Simulation summary

trigonal Ho2O2S (space group P-3m1) | DFT (r2SCAN) | area fraction of the most intense Raman line in per cent: 33